| compound | symmetry | case | method | remark | surface energy γ [J/m²] |
|---|---|---|---|---|---|
| NiAgIn₃ | P3m1, #156 | (112̄0) surface, 4.6 Å thick layer | PET-OMat-S (machine-learned potential) | - | 0.6 |
| Sc₃Al₂N₅ | C2/m, #12 | (100) surface, 13.2 Å thick layer | PBEsol | - | 3.1 |
| Fe₂Co₃ | C2/m, #12 | (001) surface, 11.9 Å thick layer | PBEsol | - | 3.0 |
| B2 PtAl | Pm3̄m, #221 | (110) surface, 17.3 Å thick layer | LDA | - | 1.4 |
| TiAl (titanium aluminide) | P3̄m1, #164 | (101̄0) surface, 7.7 Å thick layer | r2SCAN | doubtful: it includes the strain energy of another functional's geometry | 1.6 |
| Zn₂SeTe | P3m1, #156 | (112̄0) surface, 6.2 Å thick layer | PBE+D3 | doubtful: it includes the strain energy of another functional's geometry | 0.4 |
| TiNbAl₆ | C2/m, #12 | (010) surface, 9.6 Å thick layer | r2SCAN | doubtful: it includes the strain energy of another functional's geometry | 2.1 |
| CsCdBr₃ (caesium cadmium bromide) | P6₃/mmc, #194 | (101̄0) surface, 19.8 Å thick layer | SevenNet-l3i5+D3(BJ) (machine-learned potential) | - | 0.1 |